Simulation summary

r²SCAN + spin-orbit coupling run on monoclinic Na2BiAtO6 [P21/c, no. 14] finished: valence-band spin splitting Δv = 0.00 meV, linear spin-splitting coefficient for holes = 0.00 eV Å, energy separation of the spin-split conduction bands = 0.00 meV, coefficient α of the linear-in-k spin splitting in the conduction band = 0.00 eV Å
r2SCAN meta-GGA run on hexagonal Cm(CO3)F [P-62m, no. 189] finished: me* (∥ ab) = 22 mₑ
r²SCAN+rVV10 run on monoclinic RaSr5Te6 [C2/m, no. 12] finished: principal component of the electric field gradient at the radium site = 0.91 ×10²¹ V/m², asymmetry parameter η of the Ra EFG tensor = 0.60
r²SCAN+U run on triclinic Sr14Fe14O39 [P1, no. 1] finished: E_f = -2.30 eV/atom
r2SCAN meta-GGA run on cubic Mg2IrCu [Fm-3m, no. 225] finished: bulk modulus B0 = 115 GPa
r2SCAN meta-GGA run on cubic CsClO4 finished: Pugh's ductility index (B/G) = 1.90, longitudinal wave speed cL = 2.71 km/s, sound velocity vT (shear mode) = 1.51 km/s, mean sound velocity vm = 1.68 km/s, Debye temperature (ΘD) = 183 K, minimum lattice contribution to the thermal conductivity = 0.43 W/(m K)
r2SCAN meta-GGA run on monoclinic Zr3NbSb [C2/m, no. 12] finished: shortest Nb–Nb bond length = 2.92 angstrom, first-neighbor distance r(Zr–Nb) = 2.98 angstrom, first-neighbor distance r(Zr–Sb) = 3.03 angstrom
HSE06 hybrid DFT run on orthorhombic CsNa2CuBr4 [Cmcm, no. 63] finished: calculated minimum direct energy gap = 3.94 eV, calculated electronic band gap Eg with SOC included = 3.92 eV
r²SCAN shifted to the HSE06 gap run on RbNa2H3 [Immm] finished: absorption threshold for vertical transitions at α = 1 μm⁻¹ = 4.19 eV, calculated absorption onset relative to the band gap = 0.14 eV, absorption threshold for vertical transitions at α = 10 μm⁻¹ = 4.90 eV, α at 589 nm (direct transitions only) = 0.00 per μm, maximum theoretical PV efficiency for a 0.5-micrometer-thick absorber (direct absorption only) = 0.0 %
r2SCAN meta-GGA run on orthorhombic Sr6Al2Bi [Immm, no. 71] finished: density of states at the Fermi level = 0.48 per eV per atom
r²SCAN+U run on monoclinic RaMn(AsO4)2 [C2/m, no. 12] finished: E_f = -1.95 eV/atom
r2SCAN meta-GGA run on Na4Hf2Ge3O12 [R-3c] finished: electron DOS effective mass = 0.46 mₑ, conduction-band effective DOS at 300 K = 7.8e+18 per cm³, spacing of the two lowest CBs = 0.95 eV, mh = 2.9 mₑ, hole density-of-states effective mass = 3.0 mₑ, hole effective density of states (Nv) at 300 K = 1.3e+20 per cm³